Simulation summary

1. AgAlGeS4 (C2, no. 5): PBEsol ΔHf -0.54 eV atom⁻¹
2. MgSe4Sn2Sr (Cmmm, no. 65): r2SCAN longest center-to-vertex distance in the Sn coordination polyhedron 2.983 Å
3. stishovite (O2Si): GLLB-SC average electron effective mass 0.45 m₀ [experiment: O2Si (amorphous): electron mass = 0.5 m_e (film, tunnelling effective mass, thermally grown thin oxide, Fowler-Nordheim tunnelling)]
4. Mg2Se4Si (P-3m1, no. 164): PBEsol (remark: doubtful) average ε∞ 6.402, static refractive index n(0) averaged over directions 2.530
5. CFe2Ga (P-6m2, no. 187), -1% isotropic strain within the (10-10) plane: PBEsol near-Fermi-level density of states (DOS, window half-width ≈ 0.4 eV) 0.671 states/eV per atom, maximum spin magnetic moment on a single atom 1.201 Bohr magnetons, total energy per atom referenced to zero strain 1.740 meV atom⁻¹, mean in-plane stress (negative in compression) -3.005 GPa
6. ordered GaTe0.5Se0.5 (P6_3mc, no. 186): PET-OMat-S+D3(BJ) (machine-learned potential) ΔHf -0.41 eV atom⁻¹
7. Bi3FeO7 (C222_1, no. 20): AM05 (remark: not the ground state) V/N 13.8 Å3/atom
8. NbAlF3 (Pm-3m): vdW-DF3-opt1 near-Fermi-level density of states (DOS, window half-width ≈ 0.2 eV) 1.238 states/eV per atom
9. HgMg2S4Zn (I-42m, no. 121), [100], [001] shear strain component = +0.75%: PBEsol direction-averaged hole mass mh (harmonic mean) 0.434 m₀, total energy per atom referenced to zero strain 0.114 meV atom⁻¹, shear stress 0.217 GPa
10. Cu3Mo3Rh2 (R32, no. 155): vdW-DF-cx calculated band gap 0.00 eV
11. RhAgCu2 (Pmm2): LDA near-Fermi-level density of states (DOS, window half-width ≈ 0.2 eV) 0.721 states/eV per atom
12. Fe2Mn2Ni3 (Imm2, no. 44): r2SCAN (remark: doubtful) V/N 12.0 Å3/atom
13. Eu4OSb2 (I4/mmm, no. 139), +2.4% isotropic strain within the (001) plane: r2SCAN calculated band gap 0.00 eV
14. Au5S4Sc (P-1, no. 2): evGW0@r2SCAN calculated band gap 0.94 eV
15. Al3Ni4Pd (P4/mmm, no. 123): BLYP (remark: doubtful: it includes the strain energy of another functional's geometry) ΔHf -0.54 eV atom⁻¹
16. F12MnSnTl4 (R-3m, no. 166), -0.5% isotropic strain within the (0001) plane: PBEsol V/N 17.1 Å3/atom